DFT results

Task: estimate the r2SCAN result for orthorhombic GdRhIn<sub>2</sub> [Cmcm].
Answer: elongation of the Wulff polyhedron 1.01, flatness of the Wulff construction 1.12, area fraction of the dominant facet family in the Wulff shape 38 %, Wulff-averaged surface energy 1.08 J/m2, energy of formation for a particle 5 nanometres in size -0.521 eV per atom and Wulff shape sphericity Ψ 0.95

Q: What does r2SCAN give for hexagonal ThAu<sub>2</sub> [P6/mmm]?
A: The elongation of the Wulff polyhedron is 1, the flatness of the Wulff construction is 1.34, the area fraction of the dominant facet family in the Wulff shape is 49 %, the Wulff-averaged surface energy is 1.23 J/m2, the energy of formation for a particle 5 nanometres in size is -0.556 eV per atom and the Wulff shape sphericity Ψ is 0.95.

Task: estimate the r2SCAN+rVV10 result for tetragonal Be<sub>4</sub>Te<sub>3</sub>Se [P-4m2].
Answer: elongation of the Wulff polyhedron 1, flatness of the Wulff construction 1.02, area fraction of the dominant facet family in the Wulff shape 68 %, Wulff-averaged surface energy 0.57 J/m2, energy of formation for a particle 5 nanometres in size -0.454 eV per atom and Wulff shape sphericity Ψ 0.90

Task: estimate the r2SCAN result for tetragonal SrNiSi<sub>3</sub> [I4mm].
Answer: elongation of the Wulff polyhedron 1.17, flatness of the Wulff construction 1, area fraction of the dominant facet family in the Wulff shape 38 %, Wulff-averaged surface energy 1.01 J/m2, energy of formation for a particle 5 nanometres in size -0.312 eV per atom and Wulff shape sphericity Ψ 0.95

Q: What does r2SCAN give for orthorhombic Nb<sub>3</sub>MoRu [Cmcm]?
A: The elongation of the Wulff polyhedron is 1, the flatness of the Wulff construction is 1, the Wulff-averaged surface energy is 2.763 J/m2, the energy of formation for a particle 5 nanometres in size is 0.108 eV per atom and the Wulff shape sphericity Ψ is 0.96.

Task: estimate the r2SCAN result for rhombohedral Ca<sub>2</sub>Rh<sub>3</sub>In [R-3m].
Answer: elongation of the Wulff polyhedron 1, flatness of the Wulff construction 1.012, area fraction of the dominant facet family in the Wulff shape 28 %, Wulff-averaged surface energy 1.27 J/m2, energy of formation for a particle 5 nanometres in size -0.337 eV per atom and Wulff shape sphericity Ψ 0.98

Task: estimate the r2SCAN result for Ti4WC5 [R-3m].
Answer: elongation of the Wulff polyhedron 1.01, flatness of the Wulff construction 1, area fraction of the dominant facet family in the Wulff shape 100 %, Wulff-averaged surface energy 1.621 J/m2, energy of formation for a particle 5 nanometres in size -0.644 eV per atom and Wulff shape sphericity Ψ 0.81

Q: What does r2SCAN+rVV10 give for rhombohedral Hg<sub>5</sub>Se<sub>4</sub>S [R3m]?
A: The elongation of the Wulff polyhedron is 1.01, the flatness of the Wulff construction is 1, the area fraction of the dominant facet family in the Wulff shape is 50 %, the Wulff-averaged surface energy is 0.315 J/m2, the energy of formation for a particle 5 nanometres in size is -0.146 eV per atom and the Wulff shape sphericity Ψ is 0.91.

Q: What does r2SCAN give for monoclinic YSc<sub>3</sub>O<sub>6</sub> [P2<sub>1</sub>/m]?
A: The elongation of the Wulff polyhedron is 1.18, the flatness of the Wulff construction is 1.02, the area fraction of the dominant facet family in the Wulff shape is 30 %, the Wulff-averaged surface energy is 1.38 J/m2, the energy of formation for a particle 5 nanometres in size is -3.691 eV per atom and the Wulff shape sphericity Ψ is 0.921.

Task: estimate the r2SCAN+rVV10 result for orthorhombic Y<sub>3</sub>ThSb<sub>4</sub> [Cmmm].
Answer: elongation of the Wulff polyhedron 1.03, flatness of the Wulff construction 1.002, area fraction of the dominant facet family in the Wulff shape 67 %, Wulff-averaged surface energy 0.76 J/m2, energy of formation for a particle 5 nanometres in size -1.122 eV per atom and Wulff shape sphericity Ψ 0.81

Task: estimate the r2SCAN result for gadolinium zirconate pyrochlore.
Answer: elongation of the Wulff polyhedron 1, flatness of the Wulff construction 1, Wulff-averaged surface energy 1.23 J/m2, energy of formation for a particle 5 nanometres in size -3.613 eV per atom and Wulff shape sphericity Ψ 0.927

Task: estimate the r2SCAN result for orthorhombic bismuth trifluoride [Pnma].
Answer: elongation of the Wulff polyhedron 1.02, flatness of the Wulff construction 1.12, area fraction of the dominant facet family in the Wulff shape 33 %, Wulff-averaged surface energy 0.46 J/m2, energy of formation for a particle 5 nanometres in size -2.562 eV per atom and Wulff shape sphericity Ψ 0.95

Task: estimate the r2SCAN result for Sc3Al2B2 [Cmmm].
Answer: elongation of the Wulff polyhedron 1.02, flatness of the Wulff construction 1.18, area fraction of the dominant facet family in the Wulff shape 25 %, Wulff-averaged surface energy 1.80 J/m2, energy of formation for a particle 5 nanometres in size -0.419 eV per atom and Wulff shape sphericity Ψ 0.94

Q: What does r2SCAN+rVV10 give for orthorhombic BaTm<sub>2</sub>Se<sub>4</sub> [Pnma]?
A: The elongation of the Wulff polyhedron is 1.01, the flatness of the Wulff construction is 1.041, the area fraction of the dominant facet family in the Wulff shape is 33 %, the Wulff-averaged surface energy is 0.80 J/m2, the energy of formation for a particle 5 nanometres in size is -2.137 eV per atom and the Wulff shape sphericity Ψ is 0.94.

Q: What does r2SCAN give for orthorhombic ScZr<sub>2</sub>Sn [Cmcm]?
A: The elongation of the Wulff polyhedron is 1.01, the flatness of the Wulff construction is 1.644, the area fraction of the dominant facet family in the Wulff shape is 42 %, the Wulff-averaged surface energy is 1.24 J/m2, the energy of formation for a particle 5 nanometres in size is -0.207 eV per atom and the Wulff shape sphericity Ψ is 0.88.

Q: What does r2SCAN+rVV10 give for orthorhombic YMoO<sub>3</sub> [Pnma]?
A: The elongation of the Wulff polyhedron is 1.02, the flatness of the Wulff construction is 1.02, the area fraction of the dominant facet family in the Wulff shape is 41 %, the Wulff-averaged surface energy is 1.88 J/m2, the energy of formation for a particle 5 nanometres in size is -2.687 eV per atom and the Wulff shape sphericity Ψ is 0.95.

Q: What does r2SCAN give for orthorhombic FeCo<sub>2</sub>Sn<sub>3</sub> [Pmma]?
A: The elongation of the Wulff polyhedron is 1.02, the flatness of the Wulff construction is 1.12, the Wulff-averaged surface energy is 1.06 J/m2, the energy of formation for a particle 5 nanometres in size is 0.215 eV per atom and the Wulff shape sphericity Ψ is 0.94.

Q: What does r2SCAN+rVV10 give for monoclinic GdRuO<sub>4</sub> [C2/c]?
A: The elongation of the Wulff polyhedron is 1.35, the flatness of the Wulff construction is 1.31, the area fraction of the dominant facet family in the Wulff shape is 34 %, the Wulff-averaged surface energy is 1.19 J/m2, the energy of formation for a particle 5 nanometres in size is -2.129 eV per atom and the Wulff shape sphericity Ψ is 0.901.

Task: estimate the r2SCAN+rVV10 result for hexagonal Y<sub>10</sub>Ge<sub>3</sub>Bi<sub>3</sub> [P-62m].
Answer: elongation of the Wulff polyhedron 1, flatness of the Wulff construction 1.118, area fraction of the dominant facet family in the Wulff shape 37 %, Wulff-averaged surface energy 1.12 J/m2, energy of formation for a particle 5 nanometres in size -0.653 eV per atom and Wulff shape sphericity Ψ 0.96

Task: estimate the r2SCAN+rVV10 result for monoclinic Hg<sub>2</sub>ZnSe<sub>3</sub> [Cc].
Answer: elongation of the Wulff polyhedron 1.01, flatness of the Wulff construction 1.012, area fraction of the dominant facet family in the Wulff shape 33 %, Wulff-averaged surface energy 0.38 J/m2, energy of formation for a particle 5 nanometres in size -0.340 eV per atom and Wulff shape sphericity Ψ 0.90

Task: estimate the r2SCAN+rVV10 result for monoclinic bismuth scandate [C2/c].
Answer: elongation of the Wulff polyhedron 1.15, flatness of the Wulff construction 1.06, area fraction of the dominant facet family in the Wulff shape 56 %, Wulff-averaged surface energy 1.093 J/m2, energy of formation for a particle 5 nanometres in size -2.487 eV per atom and Wulff shape sphericity Ψ 0.89

Q: What does r2SCAN give for TiNiGe [Pnma]?
A: The elongation of the Wulff polyhedron is 1.01, the flatness of the Wulff construction is 1.07, the area fraction of the dominant facet family in the Wulff shape is 22 %, the Wulff-averaged surface energy is 2.03 J/m2, the energy of formation for a particle 5 nanometres in size is -0.482 eV per atom and the Wulff shape sphericity Ψ is 0.95.

Q: What does r2SCAN give for clinopyroxene magnesium metagermanate?
A: The elongation of the Wulff polyhedron is 1.197, the flatness of the Wulff construction is 1.2, the area fraction of the dominant facet family in the Wulff shape is 44 %, the Wulff-averaged surface energy is 1.14 J/m2, the energy of formation for a particle 5 nanometres in size is -2.247 eV per atom and the Wulff shape sphericity Ψ is 0.90.

Task: estimate the r2SCAN result for Sc5AsS4 [Immm].
Answer: elongation of the Wulff polyhedron 1.02, flatness of the Wulff construction 1, Wulff-averaged surface energy 0.647 J/m2, energy of formation for a particle 5 nanometres in size -1.903 eV per atom and Wulff shape sphericity Ψ 0.81